Task: estimate the HSE result for C12H17ClO3 [P-1].
Answer: computed energy gap 5.23 eV

Task: estimate the r²SCAN result for Sr2ZnRhO6 [R-3].
Answer: computed energy gap 0.46 eV